compound & space group & case & theory & remark & formation enthalpy [eV] \\
\hline
Cd3ZnS3Se & P3m1 & neutral Se-on-S antisite (SeS) (site 2 of 3), 32-atom cell, chemical potentials of the pure elements & DFT (PBE) & - & 0.12 \\
CrB-type tantalum monoboride & - & neutral B vacancy (VB), tantalum-rich, 28 atoms/cell & DFT (PBEsol) & - & 1.26 \\
ScInAl2O6 & R3 & neutral In vacancy (VIn), 40-atom cell, chemical potentials of the pure elements & DFT (PBE) & doubtful: it includes the strain energy of another functional's geometry & 7.55 \\
rock-salt sodium chloride & Fm-3m & neutral Cu at an interstitial site (Cu_i), sodium-rich, 32 atoms/cell & MACE-MPA-0 (machine-learned potential) & - & 2.37 \\